| Crystal | Space group | Method | Result |
|---|---|---|---|
| cubic TiVWMn intermetallic | F-43m, No. 216 | r2SCAN | mean Bader effective charge QB of Ti 1.20 e; mean Bader effective charge QB of V 0.45 e; mean Bader effective charge QB of W -0.99 e; mean Bader effective charge QB of Mn -0.66 e |
| monoclinic Sr6As3N | P2_1/c, No. 14 | r²SCAN+rVV10 | mean Bader effective charge QB of Sr 1.37 e; mean Bader effective charge QB of As -2.06 e; mean Bader effective charge QB of N -2.06 e |
| Mn2Ni9Zn | P4/mmm | r2SCAN | mean Bader effective charge QB of Mn 0.69 e; mean Bader effective charge QB of Ni -0.19 e; mean Bader effective charge QB of Zn 0.31 e |
| tetragonal Hf4MnCu intermetallic | P4/mmm, No. 123 | r2SCAN | mean Bader effective charge QB of Hf 0.58 e; mean Bader effective charge QB of Mn -0.77 e; mean Bader effective charge QB of Cu -1.23 e |
| orthorhombic ZrPt2Zn intermetallic | Pmmn, No. 59 | r2SCAN | mean Bader effective charge QB of Zr 1.84 e; mean Bader effective charge QB of Pt -1.09 e; mean Bader effective charge QB of Zn 0.34 e |
| hexagonal SrMgAl4 intermetallic | P6/mmm, No. 191 | r2SCAN | mean Bader effective charge QB of Sr 1.30 e; mean Bader effective charge QB of Mg 1.51 e; mean Bader effective charge QB of Al -0.70 e |
| orthorhombic barium manganese zirconium selenide Ba2MnZrSe5 | Cmc2_1, No. 36 | r²SCAN+rVV10 | mean Bader effective charge QB of Ba 1.45 e; mean Bader effective charge QB of Mn 1.07 e; mean Bader effective charge QB of Zr 2.06 e; mean Bader effective charge QB of Se -1.20 e |
| orthorhombic La4Al3Sn intermetallic | Pmm2, No. 25 | r2SCAN | mean Bader effective charge QB of La 1.23 e; mean Bader effective charge QB of Al -1.00 e; mean Bader effective charge QB of Sn -1.91 e |